First-principles data

With GGA-PBEsol, we obtain for a molybdenum adatom on rhodium (111) a distance to the closest Rh atom at the transition state for the easiest surface hop of 2.22 angstrom, a height above the topmost atom of the clean surface at the saddle point of the lowest-barrier hop of 1.66 angstrom, a Bader charge at the transition state for the most favourable hop of 0.69 e and a magnitude of the adatom's Hirshfeld magnetic moment (spin only) at the easiest hop's transition state of 0.00 μ_B.